Calculated properties

- Mo2CrRuN4 in P3m1, P3m1 configuration, 4% heteroatomic pairs: WC (remark: doubtful: it includes the strain energy of another functional's geometry) energy relative to the P-3m1 order with 18% unlike pairs 17.87 meV/atom